Computed values

formula; symmetry; theory; result
Ce6Mg23P; Fm-3m; DFT-r2SCAN; "average net Bader charge per Ce atom 1.11 e; average net Bader charge per Mg atom -0.21 e; average net Bader charge per P atom -1.89 e"
C13H10I2N2O; C2/c; r²SCAN+rVV10; formation energy -0.06 eV atom⁻¹
C10H8N2O2S; P-1; r²SCAN+rVV10 shifted to the HSE06 gap; "long-wavelength index of refraction 1.87; high-frequency dielectric constant 3.49; refractive index at 589 nm 1.94; Δn(λ → ∞) 0.515; Δn at 589 nm 0.603; Abbe number 17"
Hf5MnRu4; P4/mmm; DFT-r2SCAN; "d_NN(Hf–Mn) 2.74 angstrom; d_NN(Hf–Ru) 2.76 angstrom"
BaTiSiO5; C2/c; DFT-r2SCAN; "Ba 5p orbital occupancy per atom 5.9; Ba 5p-band center vs. VBM (occupied states) -9.77 eV; Ti 3d orbital occupancy per atom 1.9; Ti 3d-band center vs. VBM (occupied states) -3.01 eV; Si 3p orbital occupancy per atom 0.9; Si 3p-band center vs. VBM (occupied states) -3.92 eV"
CaN2Nb; R-3m; DFT-r2SCAN; "spectral reflectance R(λ) at 450 nm 35 %; spectral reflectance R(λ) at 550 nm 28 %; spectral reflectance R(λ) at 633 nm 20 %; spectral reflectance R(λ) at 650 nm 19 %"
TiRu5Ga4; P4/mmm; DFT-r2SCAN; "volume scaling exponent of the magnetic moment 18.0; incompressibility K 226 GPa"
RbPd2S3; R-3m; DFT-r2SCAN; "conduction-band effective mass parallel to the ab plane 0.40 m_e; conduction-band effective mass along c 1.2 m_e"
NNiPdSr2; P4/mmm; DFT-r2SCAN; "unscreened free-electron (Drude) plasma energy 3.21 eV; lowest principal unscreened plasma frequency 1.38 eV; lowest plasmon energy ħω_pl 4.45 eV; transparency window width above the plasmon energy 0.00 eV; total solar absorptance of an opaque surface 51 %; visible transmittance T_vis at a film thickness of 10 nm 30 %"
ordered Mg0.75Hg0.25Br2; R-3m; r²SCAN + SOC; "spin-orbit-induced spin splitting in the valence band 0.00 meV; spin-splitting parameter α of the valence band 0.00 eV Å; spin splitting of the conduction band 0.00 meV; coefficient α of the linear-in-k spin splitting in the conduction band 0.00 eV Å"
C4H6CoN14; P-1; r²SCAN+rVV10; effective mass of electrons in the [101] direction 4.1 m_e
Pt5TeZn; P4/mmm; DFT-r2SCAN; "Pt 5d orbital occupancy per atom 9.1; Pt 5d-band center vs. E_F (occupied states) -3.48 eV; Zn 3d orbital occupancy per atom 10; Zn 3d-band center vs. E_F (occupied states) -7.33 eV; Te 5s orbital occupancy per atom 1.7; Te 5s-band center vs. E_F (occupied states) -13.42 eV"
AgAuMg4Pt2; R-3m; DFT-r2SCAN; "hyperbolic spectral bandwidth Δ(ħω) 0.00 eV; interband ε_2 averaged over 800–2500 nm 33"
Zr5TiCo6; C2/m; DFT-r2SCAN; net spin moment 0.00 μ_B/atom
AlY2Zr; Imm2; DFT-r2SCAN; DOS(E_F) 0.70 per eV per atom
CuLa2O6Zr; P21/m; r²SCAN+U; "average net Bader charge per La atom 2.15 e; average net Bader charge per Cu atom 1.15 e; average net Bader charge per Zr atom 2.64 e; average net Bader charge per O atom -1.35 e"
Ga6In8Sn; R-3; DFT-r2SCAN; "absorption cross section per particle volume (C_abs/V) for a small sphere immersed in water, 400 to 700 nm 5.0 μm²/μm³; absorption cross section per particle volume (C_abs/V) for a small sphere immersed in water, 700 to 1350 nm 1.3 μm²/μm³"
CrNiTi2; P4/mmm; DFT-r2SCAN; "CIELAB lightness L* 75; a* (CIELAB colour) 2; CIE b* -4; metric chroma C*_ab 4"
Au2La8Pt; C2/m; DFT-r2SCAN; "Au 5d orbital occupancy per atom 9.4; Au 5d-band center vs. E_F (occupied states) -4.95 eV"
AgAu4ZnAl2; R-3m; DFT-r2SCAN; "reflectance dip wavelength 490 nm; reflectivity at the dip 69 %"
As2CaCuY; P63mc; DFT-r2SCAN; DOS(E_F) 0.020 per eV per atom
C8H13N3O5; P21; r²SCAN+rVV10; electron effective mass 12.00 m_e
BaNpRb2Se4; P2/m; r²SCAN+rVV10; net spin moment 0.38 μ_B/atom
HfO8PbV2; P-3m1; DFT-r2SCAN; "distance to the convex hull 29 meV per atom; cohesive energy 6.10 eV atom⁻¹; ρ 5.43 g/cm^3; heat of formation with spin-orbit effects included -2.635 eV atom⁻¹"